DFT results

amorphous Ga-Zn-O with Ga:Zn = 2:1, Zn atom (bonded to 4 O; 3.64 Å from the defect) at an O vacancy holding two H (charge +2; as one H on metal and a hydroxyl; the missing O was bonded to 2 Ga and 1 Zn; nearest metals Ga at 1.7 Å, Zn at 2.0 Å, Ga at 2.5 Å, Zn at 2.9 Å and Ga at 3.1 Å) / r2SCAN meta-GGA (remark: such values missed their lab check; a learned potential made the glass; includes a lasting rearrangement of the glass) / C_Q(⁶⁷Zn): -20.9 MHz / η_Q: 0.21
rutile titanium dioxide, rhodium incorporated on the titanium sublattice, charge +1, spin 1, about Cs symmetry, nucleus: O with 3 Ti at 1.93 to 1.97 Å, 4.02 Å from the atom with the most spin, mean of 4 alike / DD-PBE0 on HSE06 geometries / isotropic hyperfine parameter a for ¹⁷O: -0.69 MHz / ¹⁷O anisotropic hfi parameter (A∥ − a)/2: -0.90 MHz / ¹⁷O nuclear quadrupole coupling e²Qq/h: 1.46 MHz / spin-up minus spin-down electron count in the atom's Voronoi cell: 0.009 electrons
solvated second intermediate (INT2) in F⁻ cleavage of the Si-O bond of cluster SiF3-OSi(OH)3 (SiO2 model) in aqueous solution, 6 further explicit waters, etchant at 1 mol/L, associative path; at this point: adduct / B3LYP-D4/C-PCM / Si–O(leaving group) distance: 1.749 Å
IrCp(CO)2 adsorbed on Ir(111) precovered with 1.9 (Cp) per nm², cell cross-section 1.61 nm^2 / rev-vdW-DF2 (remark: an adsorbate's ring lies on the surface, and has nearly left its metal; the layer has a lower arrangement that the search missed) / shortest Ir(adsorbate)–Ir(surface) bond length: 2.57 Å / shortest C–Ir bond length between adsorbate and surface: 1.99 Å / d_max(C-C) within the adsorbate: 1.52 Å / length of the longest Ir-C bond within the adsorbed species: 2.13 Å / length of the longest C-O bond within the adsorbed species: 1.20 Å
CoAl (cobalt aluminide) (space group Pm-3m), diffusion of interstitial argon, at the top of the highest barrier on the 3D diffusion pathway, 3 Co and 2 Al neighboring Ar / r2SCAN meta-GGA (remark: run without spin, though r2SCAN would give the crystal moments) / d_min(Ar-Co): 1.95 Å / d_min(Ar-Al): 2.09 Å / distance between the Ar atom and the closest Co site of the perfect lattice: 1.36 Å / Ar hop length: 1.20 Å
reaction PtF6* → PtF5* + F* on Si-terminated PtSi(011) (axes b < a < c) precovered with 3.8 CH3 per nm², cell cross-section 1.58 nm^2 / r²SCAN+rVV10//rev-vdW-DF2 (remark: the same calculation in rev-vdW-DF2 missed its lab check on clean surfaces' barriers; an adsorbed state may be short-lived; it may split as it lands; no saddle, as the path falls straight to the products; further bonds break past the saddle; the top lies below the separated reactants or products) / top of the proposed energy profile, referenced to the adsorbed reactant: -0.14 eV
CdTe (F-43m) with Cu on 3.12% of the Cd sites (4.5×10²⁰ cm⁻³), periodic array of neutral dopants, at the undoped r2SCAN+rVV10 lattice, no spin-orbit coupling / LAK on r²SCAN geometries (remark: not checked against measurements) / ⟨E⟩ of the spin-majority Cu d level in the valence band w.r.t. the valence band top: -0.32 eV / bottom of the majority-spin Cu d level in the valence band (above the valence band edge): -0.54 eV / upper edge of the majority-spin Cu d band in the valence band, relative to the VBM: -0.27 eV / filling of the majority-spin Cu d level in the valence band: 100 % / share on Cu of the majority-spin Cu d level in the valence band: 31 %
amorphous In-Ga-Zn oxide (In:Ga:Zn = 2:3:1), Ga atom (with a share of the trapped electrons; neighbours O at 1.86, 1.90 and 1.93 Å; nearest metal In at 2.69 Å; 4.2 Å from the defect) at an O vacancy holding one H (charge -1; as H on metal; the missing O was bonded to 1 In, 1 Ga and 2 Zn; nearest metals Zn at 1.8 Å, Zn at 1.9 Å, Ga at 2.1 Å, In at 2.4 Å and In at 3.4 Å) / LAK on r²SCAN geometries (remark: such values missed their lab check; a learned potential made the glass; metals trap two of the electrons, and in HSE06 such forms are almost never as stable as charge +1) / ⁷¹Ga quadrupole coupling constant (C_Q): -15.8 MHz / η_Q: 0.50
α-cristobalite SiO2(101) slab terminated by 4.9 single Si–OH groups per nm² of surface, etch step (*CH2)2(*O)SiF + HF(g) + H2O(g) → (*CH2)2SiF2 + *OH + H2O(g) (HF breaking the Si-O back bond, with H2O as the proton's relay; CH2 in place of two of the site's O neighbours), supercell cross-section 1.63 nm² / RPBE//r²SCAN+rVV10 (remark: not checked against measurements; a better way to the gas may need less) / desorption energy of the gas-phase product: 0.29 eV
hydroxylated wurtzite ZnO(0001) surface with 5.6 OH per nm² in bridge sites, surface O atom (bonded to 2 H and Zn; donating 2 H bonds to O; 0.6 Å above the adsorbate-free surface's top heavy atom) beside intact adsorbed hexafluoroacetylacetone (enol), at a coverage of 0.92/nm² / HSE06 ΔSCF on r²SCAN+rVV10 geometries (remark: its lab check passed, but had no case like this; the slab has an unscreened polarization field; the slab's own field lowers the top's lines by roughly 0.2 eV against the substrate's; a bond of the surface opens) / O 1s core-level binding energy (CLBE, from the surface's pre-adsorption vacuum level, aligned to one measured peak): 535.74 eV / O 1s chemical shift referenced to the substrate's own O 1s line: 2.63 eV
InGaZnO4 (IGZO) (space group P2/m), complex formed by tin incorporated on the indium sublattice and tungsten incorporated on the indium sublattice, ordered cation sublattice, on the In site of 6 O neighbours (2.19 Å mean bond length) and the In site of 6 O neighbours (2.19 Å mean bond length), net spin 1 μB at +3, 2 μB at +2, in a metastable state at +2 / DD-r²SCAN (remark: the pair isn't bound at some charges; such values missed their lab check) / photon energy of vertical emission on electron capture at charge +3, if radiative: 0.14 eV / vertical optical transition energy for electron ionization at q = +2: 2.33 eV / photon energy of vertical emission on hole capture at charge +2, if radiative: 1.75 eV / optical ionization energy (vertical) for hole detrapping from charge +3: 3.94 eV
4H-silicon carbide, complex formed by a silicon antisite on the carbon site and an interstitial oxygen atom, quasi-cubic C site, spin moment 1 μB in charge state +3 and 0 μB in charge state +2 / HISS (remark: one charge is never the lowest (negative U); such barriers missed their lab check, and real ones can be far lower) / classical hole trapping barrier from configuration-coordinate potential energy curves, defect charge +2 before capture: 0.04 eV / activation barrier for capture of a hole at charge +2, Marcus model: 0.04 eV
Ru (space group P63/mmc), Al-O pair (Al on Ru's site and interstitial O), 96-site supercell, 2.90 Å apart, sharing 3 host neighbours, O beside 4 Ru / PBEsol on rescaled r²SCAN geometries (remark: not checked against measurements) / binding energy of the complex (positive if association is favoured): -0.100 eV
aqueous-phase scission of the tungsten–oxygen bond in WO2(OH)-OWO2OH (a molecular model for WO3) by the HF2⁻ ion, microsolvated by 4 extra waters, 1 mol/L etchant, metal binds the entering ligand first / r²SCAN-D4/SMD//B3LYP-D4 (remark: this method missed its lab check; the change with temperature is unreliable; the metal has fewer neighbors than in many solids, so may react far more easily than its film; the metal may hold too few waters; ωB97M-V's barriers on metals are below measured ones; forms with a further bridge, which can be much lower, were left out) / log10 of the reaction rate per bond in 1/s from the Eyring equation at 80 °C with 1 M etchant: 5.8
gaseous Os(C12H13)(C5Me5) (C12H13 has SMILES CC1(C)C=CC=C2C=CC=C[C-]21), from the crystal with space group P21/c, 4 formula units per primitive cell, hypothetical packing copied from the Ru analogue / rev-vdW-DF2 / electric dipole moment: 1.86 D / average Os-C bond distance: 2.215 Å
wurtzite aluminum nitride (space group P6_3mc), complex formed by silicon incorporated on the aluminum sublattice and titanium incorporated on the aluminum sublattice, charge +1, spin 1/2, about C1 symmetry, nucleus: Al with 4 N at 1.88 to 1.90 Å, 3.02 Å from the atom with the most spin / DD-PBE0 on HSE06 geometries (remark: the isotropic part lacks core polarization) / ²⁷Al isotropic hyperfine coupling constant: 15.0 MHz / axial part b of the aluminum-27 hyperfine interaction (A∥ = A_iso + 2b): 0.74 MHz
monoclinic zirconia, sulfur incorporated on the oxygen sublattice, charge +1, spin 1/2, on the O site with 3 Zr at a mean 2.09 Å, about C1 symmetry, nucleus: O with 3 Zr at 2.07 to 2.17 Å, 3.03 Å from the atom with the most spin / r²SCAN on HSE06 geometries (remark: this charge is never the stable one; in a test radical the isotropic part was over 25% off the all-electron value) / isotropic hyperfine parameter a for ¹⁷O: -7.35 MHz / ¹⁷O anisotropic hfi parameter (A∥ − a)/2: -4.14 MHz
InAl3As4 (space group P-43m), cobalt incorporated on the indium sublattice, atomically ordered alloy / DD-RSH-CAM (remark: this method missed its lab check) / max. stable charge state q: 0.00 e / lower limit of the stable charge states: -1 e
sinoite (disilicon dinitride oxide), complex formed by aluminum incorporated on the silicon sublattice and a nitrogen antisite on the oxygen site, charge 0, spin 1, about C1 symmetry, nucleus: N with 3 Si at 1.70 to 1.74 Å, 2.73 Å from the atom with the most spin / r²SCAN on HSE06 geometries / ¹⁴N quadrupole coupling constant e²qQ/h: -1.71 MHz / spin-up minus spin-down electron count in the atom's Voronoi cell: 0.075 electrons
otherwise pristine GaP(110) surface, reaction Cl* + H* → HCl(g) (recombinative desorption) at two bonded surface atoms (Ga-Cl and P-H), slab area 1.25 nm² per cell / r²SCAN+rVV10 (remark: charges from the smooth valence density) / Bader atomic charge on the reacting P centre at the saddle point: -0.79 e / Bader atomic charge on the reacting Ga centre at the saddle point: 0.94 e / Bader atomic charge on the reacting H centre at the saddle point: 0.25 e / Bader atomic charge on the reacting Cl centre at the saddle point: -0.47 e
NH3-promoted hydrolytic cleavage of the Si–O bond of Si(NH2)2(OH)-OSiH3 (a cluster representing silicon oxynitride) in water, microsolvated by 3 extra waters, 1 mol/L etchant, associative route / LC-ωPBE-D3(BJ)/SMD//B3LYP-D4 (remark: this method missed its lab check) / ΔG(separated reactants → reactant complex) at 25 °C: 22.5 kJ mol⁻¹ / Gibbs energy of activation for TS1 measured from the separated reactants (Si-O formation and H transfer, 25 °C): 48.8 kJ mol⁻¹ / Gibbs energy change from the separated reactants to the first intermediate (adduct) at 25 °C: 8.9 kJ mol⁻¹ / ΔG of TS2 vs. separated reactants (H transfer, 25 °C): 23.2 kJ mol⁻¹ / relative free energy at 25 °C of the adduct formed as the second intermediate, with the sum of the isolated reactants set to zero: -19.1 kJ mol⁻¹ / Gibbs free energy change at 25 °C from the separated reactants to the third transition state (2 H transfers): 24.2 kJ mol⁻¹
GaP(001) 2×2 surface under H coverage, neutral S atom on P's site, one H per dimer, 1.18 nm² cell / RPBE//r²SCAN+rVV10 (remark: r2SCAN+rVV10 missed its lab check) / subsurface segregation energy from the ninth to the seventh atomic plane (negative if favourable): -0.06 eV
VSi2 (vanadium disilicide) (space group P6_222), C40-type structure, fully relaxed shear deformation in the (0001)[-12-10] system / r2SCAN meta-GGA / strain energy at 19.2% shear strain: 197.9 meV/atom / strain energy at 20.1% shear strain: 213.5 meV/atom / strain energy at 21% shear strain: 230.6 meV/atom / strain energy at 24.5% shear strain: 264.1 meV/atom
O vacancy with added H and F near the interface of monoclinic HfO2(001) on amorphous SiO2, 0.2 Å from interface 1, on the monoclinic HfO2 side / HISS (remark: one site in one model; a metastable level in HSE06; includes a wider rearrangement of the stack; the same calculation in HSE06 missed its lab check) / +2/+1 transition energy with respect to the valence-band top of monoclinic HfO2: 5.59 eV / 0/-1 transition energy with respect to the valence-band top of monoclinic HfO2: 6.32 eV / -1/-2 transition energy with respect to the valence-band top of monoclinic HfO2: 5.85 eV